Calculated properties

trigonal Cu2Ni4PtCo (P3m1), 2/2 superlattice; PBEsol (remark: doubtful: differences from other cells or methods may come from unequal k-meshes, smearings or other settings); total magnetic moment per atom: 0.5 μB/atom
orthorhombic NbTaSc2O8 (Cmmm), 1/1 superlattice; PBE; D_calc: 5.595 g/cm3; mean nearest-neighbour (NN) spacing: 2.009 angstrom; a-axis length: 6.714 angstrom; b: 6.930 angstrom; lattice constant c: 6.274 angstrom; Nb–neighbour distance averaged over the 6 closest atoms: 2.010 angstrom
WS2, 2D slab; r²SCAN+rVV10; VBM depth below vacuum: 5.9 eV
trigonal VWS2Te2 (P3m1); r2SCAN; D(E) averaged from about 0.4 eV below to about 0.4 eV above EF: 0.239 states/eV per atom; spin polarization near the Fermi level: -27.54 %; highest spin magnetic moment among all atomic sites: 0.947 μB
GaSb, 2D slab, bilayer, parallel stacking, Sb over Sb; LDA; D(E) averaged from about 0.2 eV below to about 0.2 eV above EF: 0.401 states/eV per atom; adhesion energy between the two layers: 0.239 J/m2
orthorhombic Ga4PAs2Sb (Amm2); PBEsol; calculated band gap: 0.0 eV
Pd2CoNiGe2Si2 (Pm), 1 + 1 superlattice; LDA; D(E) averaged from about 0.4 eV below to about 0.4 eV above EF: 0.315 states/eV per atom
tetragonal Ni2PtPdFe4 (P4/mmm), 1/1 superlattice; EAM (force field); bulk elastic modulus: 154 GPa
GeScSbSe4, 2D slab, bilayer, parallel stacking, Se over Se; LDA; conduction band minimum below the vacuum level: 5.1 eV
orthorhombic ZnCd2SeSTe (Pmn2_1), 2/2 superlattice; SevenNet-0 (machine-learned potential); bulk elastic modulus: 44 GPa
orthorhombic PtPdSi2 (Pmn2_1), 2/2 superlattice; PBEsol (remark: doubtful: the average over energy may be far from the value at the Fermi level itself, and can even change the other way); D(E) averaged from about 0.4 eV below to about 0.4 eV above EF: 0.250 states/eV per atom
tetragonal NbZrC2 (P4/mmm); r2SCAN; D(E) averaged from about 0.4 eV below to about 0.4 eV above EF: 0.292 states/eV per atom
tetragonal SnGeO4 (P-42_1m); rigid-ion Morse (force field); V/N: 11 Å³/atom
tetragonal PbSnSeS (P4/mmm); PBEsol (remark: doubtful: it includes the strain energy of another functional's geometry); heat of formation: -0.5 eV/atom
SnS2, 2D slab, 2L, θ = 0°, S aligned over a deeper S atom; PBE+D3(BJ); adhesion energy between the two layers: 0.305 J/m2
orthorhombic Ta2Ti2CN (Cmmm), 1/1 superlattice; WC (remark: doubtful: it includes the strain energy of another functional's geometry); heat of formation: -0.9 eV/atom
GaSe, sheet, two layers, turned 180°, Se over a hollow; r²SCAN+D3(BJ); a-axis length: 3.754 angstrom; mean nearest-neighbour (NN) spacing: 2.445 angstrom; thickness d from the bottommost to the topmost atom: 12.76 angstrom; interlayer separation d (center to center): 8.015 angstrom
monoclinic Ni2RuPtSi4 (Pm); PET-OMat-S (machine-learned potential); heat of formation: -0.5 eV/atom
monoclinic BiNa2SbS3Te (Cm), 3/3 superlattice; LDA; electron effective mass: 0.20 m₀
WSTe, 2D slab, parallel-stacked bilayer, S on top of Te; LDA (remark: doubtful); VBM depth below vacuum: 3.4 eV
monoclinic Ga4PAsSb2 (Cm); PET-OMat-S (machine-learned potential); bulk elastic modulus: 53 GPa
GaInTe2, 2D slab, bilayer, parallel stacking, Te over Te; HSE06@PBE (remark: doubtful); VBM depth below vacuum: 5.5 eV
Pt2NiPdGe4 (Pm), 1 + 1 superlattice; PBE; heat of formation: -0.4 eV/atom
cubic PbLa3 (Pm-3m); r2SCAN; V/N: 33 Å³/atom